## SnSi2S5O [P1, No. 1]
PBEsol results
mean distance from S to its nearest neighbour: 2.132 Å